Computed values

DFT (r2SCAN) run on tetragonal ZrPd₂Al₅(100) surface (I4/mmm), film 4.1 angstroms in thickness finished: DOS within ~0.2 eV of E_F = 0.616 states/eV per atom
LC-ωPBE run on orthorhombic indium tantalate (Cmmm), neutral O vacancy (V_O) (next to 1 In and 2 Ta), periodic cell with 24 atoms finished: computed largest gap near E_F = 7.522 eV, computed gap between the highest occupied and lowest unoccupied levels = 7.522 eV
r2SCAN-L run on RbK3Na2Bi2 (P3m1), neutral K vacancy (next to 4 Bi, 1 K, 3 Na and 3 Rb), 32-atom cell, from the pure elements (remark: doubtful: it includes the strain energy of another functional's geometry) finished: formation energy E_f = 1.03 eV
hybrid DFT (HSE06) run on SrBiO3 (C2/m) finished: theoretical density = 7.365 g/cm3, avg. NN distance r_NN = 2.205 Å, a = 10.35 Å, cell length b = 6.044 Å, c-axis lattice parameter = 6.042 Å, lattice angle β of the conventional cell = 124.7 degrees